Crystal & Symmetry & System & Method & Result \\
\hline
orthorhombic zinc metasilicate (ZnSiO3) & #72 & Pb_{Zn} center, 1 in 8 & HSE06 hybrid DFT & calculated largest eigenvalue gap in the neighborhood of the Fermi level 4.832 eV; calculated electronic gap between occupied and empty levels 4.832 eV \\
HfV3C4 & R-3m & (11-20) surface, 7.5 Å film & GGA-PBEsol & calculated band-gap energy 0.00 eV \\
CsSnS3 & - & (110)-oriented film, about 7 Å thick, with O for the outermost S & HSE06 hybrid DFT & ionization energy 5.38 eV \\
cubic MgHfCuZn & #216 & Zn_{Mg}^× center, 32-atom cell, from the pure elements & MACE-MPA-0 (machine-learned potential) & E_form 0.12 eV \\